Simulation summary

Calculations on danburite (CaSi2B2O8) with BLYP yield an electronic permittivity of 2.76. Experimentally, LiIn (Fd-3m) has a C11 of 55.89 GPa (single crystal, 293 K, ultrasonic) and a C12 of 41.69 GPa (single crystal, 293 K, ultrasonic). With r2SCAN0, we obtain for LiIn (space group #227) an isotropic shear modulus of 32.9 GPa, an isotropic Young's modulus of 79.4 GPa, an isotropic Poisson's ratio of 0.205, an elastic constant C11 of 65.3 GPa, an elastic constant C12 of 34.7 GPa and an elastic constant C13 of 34.7 GPa.